Formula, Space group, Method, Result
monoclinic Fr₃LaF₆, C2/m, hybrid DFT (HSE06), "calculated smallest direct band-gap energy Eg,dir 7.06 eV; calculated band gap including spin-orbit coupling 6.74 eV; calculated Eg^dir (with SOC) 6.74 eV"
tetragonal NiAuZn, I4mm, DFT (r2SCAN), ε′(633 nm) -7.0; dielectric loss factor ε″ at 633 nm wavelength 13
Gd3AgO6, P-1, DFT (r2SCAN), largest magnetic moment from the spin density integrated over an atomic sphere 6.86 μ_B
Ag2Au2In, C2/m, DFT (r2SCAN), reflectivity at 450 nm 69 %; reflectivity at 550 nm 74 %; reflectivity at 633 nm 77 %; reflectivity at 650 nm 78 %
Suzuki-type Na₆MgBr₈, -, r2SCAN+rVV10, E above hull 4 meV per atom; cohesion energy 3.14 eV atom⁻¹; density 3.31 g/cm^3
tetragonal WCo₂Pt, I-4m2, DFT (r2SCAN), density of electronic states at εF 0.53 per eV per atom
tetragonal RuPdAl₂, P4/mmm, DFT (r2SCAN), absolute value of eQV_zz/h at the palladium nucleus 105 MHz; highest-frequency Pd NQR line 31.4 MHz; Vzz at the Al nucleus 0.65 ×10²¹ V/m²; (Vxx − Vyy)/Vzz at the Al site 0.00; absolute value of eQV_zz/h at the aluminum nucleus 2.31 MHz; highest-frequency Al NQR line 0.693 MHz
Na5Ti2F13, C2/m, r2SCAN+SOC, spin splitting ΔEVB 0.00 meV; linear-in-k valence-band spin-splitting parameter 0.00 eV Å; conduction band spin-splitting energy 0.00 meV; conduction-band spin-splitting constant α 0.00 eV Å